Relaxed structures from a DFT study of the aqueous cleavage of the Si-N bond of SiF3-NHSiH3 (a cluster model of silicon nitride) by HF; 6 further explicit waters

They can include metastable forms and fragments. Learned potentials proposed many of the starting structures.

The reactants' complex (4 F, 17 H, 1 N, 6 O and 2 Si atoms, singlet), relaxed in B3LYP-D4 in a continuum of water:
30
pbc="F F F"
F 1.19 1.014 2.689
Si 1.559 -0.042 1.556
F 2.487 -1.106 2.306
F 0.244 -0.865 1.2
N 2.24 0.675 0.222
Si 3.093 2.185 0.049
F -2.162 -1.613 -1.158
O -2.29 0.846 2.294
O 1.32 -0.737 -2.135
O -1.012 0.409 -1.748
O 0.092 -3.007 -1.34
O -0.995 2.032 0.251
O -3.063 -1.568 1.306
H 2.049 0.174 -0.664
H 2.279 3.172 -0.702
H 4.363 1.967 -0.683
H 3.372 2.699 1.41
H -0.074 0.088 -1.937
H -3.1 1.302 2.569
H -2.59 -0.041 1.963
H 1.691 -0.772 -3.029
H 0.987 -1.652 -1.927
H -0.989 1.053 -0.951
H -1.562 -0.474 -1.47
H -0.802 -2.584 -1.274
H -0.008 -3.722 -1.986
H -1.507 1.636 1.009
H -1.458 2.853 0.026
H -2.714 -1.622 0.377
H -2.643 -2.303 1.777

The products' complex (4 F, 17 H, 1 N, 6 O and 2 Si atoms, singlet), relaxed in B3LYP-D4 in a continuum of water:
30
pbc="F F F"
F 1.706 2.201 0.577
Si 0.055 2.416 0.285
F -0.26 2.024 1.854
F 0.334 3.987 -0.069
N 1.867 -0.756 0.066
Si 3.608 -0.251 0.197
F -1.615 2.708 0.065
O -3.963 1.336 -0.206
O 0.022 -0.822 2.254
O 0.905 -3.177 -1.07
O -2.141 -0.127 -1.604
O 0.097 1.22 -0.852
O -1.336 -2.162 0.135
H 1.272 -0.032 -0.405
H 3.894 0.607 -0.967
H 3.773 0.443 1.485
H 4.389 -1.503 0.155
H 1.405 -0.89 0.99
H -4.61 1.873 -0.689
H 0.074 -1.201 3.145
H -1.648 -1.46 -0.479
H -0.167 0.125 2.381
H 0.035 -2.885 -0.692
H 0.78 -3.171 -2.031
H -2.348 -0.302 -2.534
H -0.753 0.844 -1.189
H -2.925 0.342 -1.226
H -3.22 1.944 -0.014
H -0.939 -1.682 0.893
H 1.708 -1.65 -0.455

An intermediate (4 F, 17 H, 1 N, 6 O and 2 Si atoms, singlet), relaxed in B3LYP-D4 in a continuum of water:
30
pbc="F F F"
F 3.162 -0.526 -0.983
Si 1.938 -0.561 0.16
F 1.262 -1.953 -0.542
F 2.863 -1.468 1.232
N 0.482 -0.647 1.466
Si 0.494 0.503 2.855
F 2.432 0.898 0.846
O -2.151 -0.475 0.177
O 0.864 0.439 -0.943
O -2.381 2.213 0.636
O 0.246 -2.893 -2.901
O 0.047 2.823 -0.397
O -1.113 -0.622 -2.354
H 0.501 -1.604 1.838
H 0.291 1.871 2.352
H -0.639 0.114 3.727
H 1.765 0.343 3.585
H -2.37 1.231 0.519
H -1.93 -0.611 -0.773
H -2.865 -1.098 0.381
H 0.587 1.388 -0.695
H 0.137 0.025 -1.495
H -2.434 2.353 1.593
H -0.437 -0.588 0.985
H 0.779 -2.666 -2.112
H 0.864 -2.84 -3.647
H -0.839 2.67 0.031
H 0.592 3.24 0.288
H -1.422 -0.102 -3.112
H -0.723 -1.459 -2.717

An intermediate (4 F, 17 H, 1 N, 6 O and 2 Si atoms, singlet), relaxed in B3LYP-D4 in a continuum of water:
30
pbc="F F F"
F -0.021 -1.666 -1.371
Si -0.01 -0.139 -1.99
F -0.92 -0.651 -3.306
F -1.276 0.766 -1.447
N 1.253 0.488 -2.951
Si 2.717 1.267 -2.441
F 0.863 0.357 -0.555
O -3.057 0.002 0.602
O -1.777 -2.449 0.751
O -1.392 0.734 2.714
O -0.27 -1.535 2.624
O 0.42 2.277 1.372
O 1.995 -1.097 1.458
H 1.13 0.392 -3.958
H 2.469 2.514 -1.674
H 3.461 1.621 -3.677
H 3.579 0.386 -1.614
H 0.578 1.697 0.601
H -4.002 0.183 0.483
H -2.612 0.379 -0.18
H -2.369 -1.662 0.668
H -1.207 -2.397 -0.038
H -2.09 0.575 2.038
H -0.693 -0.584 2.726
H -0.851 -1.984 1.902
H 0.65 -1.401 2.199
H -0.762 1.361 2.273
H 0.065 3.099 1.001
H 2.429 -1.906 1.143
H 1.701 -0.628 0.649

An intermediate (4 F, 17 H, 1 N, 6 O and 2 Si atoms, singlet), relaxed in B3LYP-D4 in a continuum of water:
30
pbc="F F F"
F 2.45 -0.768 0.58
Si 1.73 0.751 0.856
F 0.751 0.582 -0.533
F 2.618 1.004 2.274
N 0.909 2.532 1.083
Si -0.803 2.592 1.652
F 2.924 1.518 -0.063
O -0.908 -1.9 0.99
O 0.139 -2.461 -3.014
O 0.408 0.059 1.802
O -1.082 -0.066 -2.384
O -2.819 -1.074 -0.552
O 0.975 -2.876 -0.445
H 0.996 3.024 0.186
H -1.23 4.006 1.502
H -0.844 2.223 3.078
H -1.638 1.738 0.792
H 0.843 -2.325 -3.665
H -3.331 -0.365 -0.13
H -0.226 -2.372 0.381
H -0.387 -1.053 1.344
H 1.612 -2.169 -0.212
H 0.645 -0.084 2.729
H -0.3 -1.583 -2.92
H -0.413 0.303 -1.768
H -1.284 0.637 -3.019
H -1.679 -1.575 0.406
H -2.308 -0.634 -1.277
H 0.747 -2.733 -1.399
H 1.506 3.068 1.726

An intermediate (4 F, 17 H, 1 N, 6 O and 2 Si atoms, singlet), relaxed in B3LYP-D4 in a continuum of water:
30
pbc="F F F"
F -1.946 1.129 3.962
Si -0.917 0.655 2.751
F -0.053 2.025 2.887
F -2.141 0.59 1.676
N 0.274 0.102 1.37
Si 1.953 -0.391 1.835
F -0.504 -0.689 3.574
O 0.989 0.13 -2.67
O -1.745 -0.412 -2.275
O -0.834 -1.984 -0.262
O 0.472 2.018 -0.773
O 1.667 -2.165 -1.364
O -2.285 1.971 -0.902
H 1.344 -0.705 -2.268
H 1.932 -1.847 2.068
H 2.844 -0.03 0.715
H 2.323 0.346 3.059
H -0.168 -0.69 0.853
H 1.489 0.273 -3.488
H -0.833 -0.202 -2.574
H -2.041 0.416 -1.83
H -1.288 -1.47 -0.983
H -1.452 -2.676 0.016
H 0.336 0.862 0.658
H 1.087 2.766 -0.769
H 0.765 1.419 -1.504
H 1.778 -2.937 -1.938
H 0.776 -2.272 -0.953
H -2.508 1.635 -0.019
H -1.314 2.133 -0.851
